Simulation summary

Q: What does LDA give for Mg/Ti co-substituted wurtzite AlN with cation-site fractions of 25% Mg and 25% Ti (zero stress, single Al24Mg12Ti12N48 SQS, homogeneous polarization switching via the nonpolar h-BN-like phase) (remark: the same calculation in r2SCAN+rVV10 missed its lab check; probably an upper bound; real films switch at far lower fields)?
A: The intrinsic coercive field from the maximum slope of the switching path, forward is 6.6 MV/cm and the intrinsic E_c from the steepest slope of the path (backward) is 7.2 MV/cm.

Q: What does PBEsol on r2SCAN geometries give for interstitially incorporated Ru in amorphous Zr41Si11N48 (geometry-optimized from the largest cavities, site average) (remark: the same calculation in r2SCAN missed its lab check; a learned potential made the glass; single hops understate the barrier to diffusion)?
A: The single-hop diffusion barrier, easiest hop is 1.27 eV and the insertion energy at the transition state of the easiest hop, with respect to bulk Ru is 1.62 eV.

Q: What does r2SCAN-D4/SMD//B3LYP-D4 give for the aqueous cleavage of the Ge-O bond of Ge(GeH3)3-OH (a cluster model of germanium) by H2O2 (keeping its O-O bond) (3 additional explicit H₂O, etchant at 1 mol L⁻¹, associative reaction path) (remark: this method missed its lab check)?
A: The ΔG‡ at 25 °C (maximum rise in G from the reactants or any prior minimum) is 85.4 kJ/mol and the log10 of the pseudo-first-order Eyring rate constant per bond in s⁻¹ at 25 °C and 1 mol/L etchant is -2.2.

Q: What does LAK on r2SCAN geometries give for an O atom (bonded to 1 In, 1 Ga and 2 Zn; 2.75 Å from the defect) at interstitial H (charge +1; as a hydroxyl; nearest metals In at 2.3 Å, In at 2.5 Å, In at 2.6 Å, Ga at 2.6 Å and In at 3.2 Å) in non-crystalline In–Ga–Zn oxide with [In]:[Ga]:[Zn] = 5:1:3 (remark: such values missed their lab check; a learned potential made the glass)?
A: The electric quadrupole coupling constant C_Q of the O-17 nucleus is 2.41 MHz.

Task: estimate the HSE06 on r2SCAN geometries result for an O atom (bonded to 3 In and 1 Ga; 3.41 Å from the defect) at an O vacancy (charge +2; the missing O was bonded to 3 In and 1 Zn; nearest metals In at 2.2 Å, In at 2.2 Å, In at 2.4 Å, Zn at 2.9 Å and In at 3.6 Å) in non-crystalline In–Ga–Zn oxide with [In]:[Ga]:[Zn] = 2:1:1 (remark: such values missed their lab check; a learned potential made the glass; includes a lasting rearrangement of the glass).
Answer: electric quadrupole coupling constant C_Q of the O-17 nucleus -2.85 MHz

Q: What does rev-vdW-DF2 give for Mo(N(CH3)2)4 adsorbed on Mo(110) precovered with 4.6 O per nm² (supercell area of 1.75 nm²)?
A: The shortest bond from adsorbate Mo to surface Mo is 2.72 Å, the smallest bond length between N of the adsorbate and Mo of the surface is 2.19 Å, the longest Mo–N bond in the adsorbed species is 2.16 Å and the longest C–N bond in the adsorbed species is 1.48 Å.

Task: estimate the r2SCAN+rVV10 result for Mg/Si co-substituted wurtzite GaN with cation-site fractions of 12.5% Mg and 12.5% Si (zero stress, single Ga36Mg6Si6N48 SQS, homogeneous polarization switching via the nonpolar h-BN-like phase).
Answer: transition-state cell volume normalized per cation site 21.62 Å³, c/a at the transition state 1.376 and calculated band gap (at the transition state) 1.94 eV

Q: What does ωB97M-V//r2SCAN+rVV10 give for the reaction OH* + MeSH → SMe* + H2O (MeSH = methanethiol) on amorphous SiO2 with a methylated surface, used as a model of SiOCH, having 2.8 Si-CH3 and 1.4 OH per square nanometer (surface cell area 1.45 nm²) (remark: not checked against measurements; one patch of a glass that a learned potential made; the slab may have a lower form)?
A: The energy of the adsorbed products relative to the separated reactants is 0.12 eV, the reaction energy between isolated reactants and isolated products is 0.42 eV and the product desorption energy is 0.31 eV.

Q: What does dielectric-dependent r2SCAN hybrid on r2SCAN geometries give for Ga-site Mn at the 30° P-core Shockley partial in cubic gallium monophosphide (GaP) [F-43m] (Burgers vector 1/6⟨112⟩, line along ⟨110⟩, glide plane (111), core structure: glide set, with its core atoms paired along the line, one defect per 15.4 Å of line) (remark: the same calculation in r2SCAN missed its lab check in Si; includes the potential of a charged line, which depends on the cell)?
A: The defect–dislocation interaction energy at defect charge q = -1, with attraction counted as positive is 0.65 eV.

Q: What does r2SCAN+rVV10//rev-vdW-DF2 give for Mo((CH3)3CNH2)N adsorbed on Mo/N-terminated β-Mo2N(001) (remark: the same calculation in rev-vdW-DF2 missed its lab check)?
A: The formation energy (reference phases: Mo(s), CH4(g), NH3(g), H2(g)) is 2.37 eV.

Task: estimate the r2SCAN+rVV10 result for Pca2₁ ZrO2 with 6.25% Sm on cation sites, compensated by vacancies on 1.56% of O sites (at zero stress, one Zr30Sm2O63 SQS realization, spatially uniform switching, roles of polar and spacer layers exchanged) (remark: 4f levels left out).
Answer: transition-state cell volume normalized per cation site 34.40 Å³ and calculated band gap (at the transition state) 3.95 eV

Task: estimate the RPBE//r2SCAN+rVV10 result for hydroxylated monoclinic ZrO2(-111), with 4.5 bridging OH per nm², after adsorbing 1.5 HCl per nm² (1.33 nm² cell) (remark: a rebuilt layer, which a real surface needn't reach).
Answer: change in vacuum level on surface modification, aligned to the potential in the slab interior 0.50 eV

Task: estimate the PBE0-D3(BJ) result for gaseous MoOBr4.
Answer: electric dipole moment 0.30 D, HOMO level -7.97 eV, calculated E_LUMO − E_HOMO 2.43 eV, zero-point energy 18.4 kJ/mol and S⦵ at 298 K 423 J/(mol K)

Task: estimate the ωB97M-V//r2SCAN+rVV10 result for the reaction O-H* + O-HfCl3* → (O)2HfCl2* + HCl (later ligand exchange; following O-H* + HfCl4 → O-HfCl3* + HCl; the grafted Hf is bonded to two O and one OH of the surface; one surface proton has also moved) on hydroxylated m-HfO2(001) (7.6 bridging OH nm⁻²) (1.06 nm² supercell) (remark: not checked against measurements; may be largely strain).
Answer: ΔE_rxn (separated products) 1.99 eV, energy change of reaction up to the adsorbed products 1.51 eV and E_des of the gaseous product 0.48 eV

Task: estimate the r2SCAN-D4//ωB97X-D3(BJ) result for F⁻ formation from gaseous RuF6 by electron-induced ion-pair dissociation, leaving RuF5⁺ (remark: not checked against measurements).
Answer: minimum energy thermochemically required for the reaction at 0 K 10.83 eV

Task: estimate the ωB97M-V/SMD//B3LYP-D4 with no outer waters result for the binding of the H2PO4⁻ anion to [In(H2PO4)(H2O)5]²⁺ yielding [In(H2PO4)2(H2O)4]⁺ + H2O in water (ligand, in any protonation state: phosphate) (remark: this method missed its lab check; the method's mean absolute error on like measurements is 8.1 log units).
Answer: log10 of the association constant at 25 °C 8.0 and Δ_rG° at 25 °C -45.9 kJ/mol

Task: estimate the GGA-PBEsol result for the step along [010] on the (100) surface of Rh [Fm-3m] (unreconstructed, one layer high, from the vicinal (401) surface with terraces 7.5 Å wide) (remark: such dipoles came out smaller than the few measured ones).
Answer: electric dipole moment of one repeat length of step (positive for work function change ΔΦ < 0) 0.228 D

Task: estimate the scalar-relativistic CCSD(T) result for an isolated pair of neutral Ru and La atoms (lowest electronic state found, spin-unrestricted) (remark: unlike r2SCAN's).
Answer: net unpaired electron count at an internuclear distance of 0.7 Å 3

Q: What does HSE06+D3(BJ)//r2SCAN+rVV10 give for a 4-atom Ag cluster on bare Si(100), with buckled dimers (p(2×2)) (lowest form found, unreacted with the surface) (remark: the same calculation in r2SCAN+rVV10 missed its lab check; the program warned about an electronic state)?
A: The energy released per atom on forming the adsorbed cluster from free gas-phase atoms (positive if exothermic) is 2.68 eV and the energy required to break up into separate 2- and 2-atom clusters on the surface is 0.24 eV.

Task: estimate the r²SCAN result for a Zn atom (bonded to 4 O at 1.85 to 2.13 Å) in non-crystalline In–Ga–Zn oxide with [In]:[Ga]:[Zn] = 2:2:1 (defect-free, melt-quenched sample 1) (remark: such values missed their lab check; a learned potential made the glass).
Answer: ⁶⁷Zn NQCC (C_Q) 34.4 MHz and asymmetry parameter of the nuclear quadrupole interaction 0.84

Q: What does r2SCAN+rVV10 give for wurtzite GaN with La on 16.7% of the cation sites ((0001) film at -2% biaxial strain, one quasi-random Ga40La8N48 cell, lowest unconstrained path found for polarization reversal in 48 formula units)?
A: The transition-state cell volume normalized per cation site is 24.96 Å³, the c/a at the transition state is 1.684 and the calculated band gap (at the transition state) is 1.55 eV.

Q: What does ωB97M-V//ωB97X-D3(BJ) give for gaseous SnHCl3 (name: trichlorohydridotin)?
A: The contribution of chlorine 3p atomic orbitals to the molecular orbital holding the excess electron in the relaxed anion is 42 %, the contribution of tin 5s atomic orbitals to the molecular orbital holding the excess electron in the relaxed anion is 30 %, the contribution of tin 5p atomic orbitals to the molecular orbital holding the excess electron in the relaxed anion is 21 % and the √⟨r²⟩ of the excess-electron orbital at the anion's equilibrium structure is 2.3 Å.

Task: estimate the rev-vdW-DF2//r2SCAN+rVV10 result for the reaction HCl(g) → Cl(surface) + 1/2 H2(g) on copper (110) surface, bare before adsorption, with 16.7 × 10¹⁴ Cl atoms/cm² adsorbed (0.72 nm² supercell) (remark: r2SCAN+rVV10 missed its lab check; a rebuilt layer, which a real surface needn't reach).
Answer: mean ΔE_rxn from zero up to this coverage -0.63 eV

Q: What does r2SCAN+rVV10//rev-vdW-DF2 give for hexagonal Rh5B4 [P63/mmc] (remark: not checked against measurements; has imaginary modes)?
A: The heat of formation at 298 K from harmonic phonons is -0.422 eV atom⁻¹.

Task: estimate the r2SCAN-D4//ωB97X-D3(BJ) result for the dissociative (e,2e) reaction of gas-phase BaF leading to F⁺ and atomic Ba (remark: not checked against measurements).
Answer: minimum energy thermochemically required for the reaction at 0 K 23.88 eV

Task: estimate the RPBE on rescaled r2SCAN geometries result for a freestanding (100) thin film (t = 0.66 nm) of tetragonal tantalum monophosphide (TaP) [I41md] (at 300 K, for charge transport in the [010] direction in a slab of 4 atomic planes) (remark: not checked against measurements).
Answer: width-normalized ballistic conductance at ΔE_F = -0.2 eV 3.54 G₀/nm, width-normalized ballistic conductance at ΔE_F = -0.1 eV 2.93 G₀/nm, width-normalized ballistic conductance at ΔE_F = +0.1 eV 2.71 G₀/nm and width-normalized ballistic conductance at ΔE_F = +0.2 eV 3.58 G₀/nm

Task: estimate the B2GP-PLYP-D3(BJ)//ωB97X-D3(BJ) result for the gas-phase dissociation SbH2(iPr) → SbH2 + iPr (remark: not checked against measurements).
Answer: dissociation energy at 0 K 2.09 eV

Q: What does ωB97M-V//PBE0-D3(BJ) give for the gas-phase reaction Rh(iPr-amd)3 + NH3 → Rh(NH2)(iPr-amd)2 + HiPr-amd (iPr-amd: N,N'-diisopropylacetamidinato) (remark: not checked against measurements; the saddle lies below the separated products; the barrier from the reactants' complex may be much higher)?
A: The Δ‡H (one step, 298 K, from separated reactants) is 9.8 kJ/mol, the ΔG‡ (298 K, 1 bar), one step, relative to separated reactants is 62 kJ/mol, the ΔG‡ (500 K, 1 bar), one step, relative to separated reactants is 95 kJ/mol and the ΔG‡ (700 K, 1 bar), one step, relative to separated reactants is 128 kJ/mol.

Q: What does RPBE give for nickel diffusion in bulk body-centered cubic tungsten (remark: the same calculation in r2SCAN missed its lab check)?
A: The ΔE_sub of Ni relative to the most stable Ni state there is 0.00 eV, the relative energy of the substitutional Ni–vacancy pair on W sites, referenced to the most stable Ni state there is 2.97 eV and the ΔE_int for Ni (interstitial or interstitialcy, relative to the most stable Ni state there) is 5.55 eV.

Q: What does B2GP-PLYP-D3(BJ)//ωB97X-D3(BJ) give for the gas-phase dissociative electron attachment e⁻ + GeMe3I → GeMe3⁻ + I (remark: not checked against measurements)?
A: The minimum energy thermochemically required for the reaction at 0 K is 2.06 eV.

Task: estimate the scalar-relativistic LDA result for an isolated pair of neutral H and P atoms (lowest electronic state found, head-on collision, by centre-of-mass energy) (remark: not checked against measurements).
Answer: minimum approach distance at an energy of 1 eV 0.980 Å, minimum approach distance at an energy of 3 eV 0.922 Å, minimum approach distance at an energy of 10 eV 0.796 Å, minimum approach distance at an energy of 30 eV 0.625 Å, minimum approach distance at an energy of 100 eV 0.3999 Å and minimum approach distance at an energy of 300 eV 0.2279 Å

Task: estimate the r²SCAN result for InGaZnO4 (R3m) with [Ti_Ga] = 7.7×10²⁰ cm⁻³ (6.25% of all Ga sites) (layered Ga/Zn ordering, periodically repeated neutral impurities, r2SCAN lattice of the pure host crystal, spin-orbit coupling not included) (remark: not checked against measurements).
Answer: mean energy of the second-lowest Ti d level in the conduction band (above the valence band edge) 3.78 eV, bottom of the second-lowest Ti d level in the conduction band (above the valence band edge) 3.69 eV, top of the second-lowest Ti d level in the conduction band (above the valence band edge) 3.86 eV, filling of the second-lowest Ti d level in the conduction band 0.0 % and share on Ti of the second-lowest Ti d level in the conduction band 67 %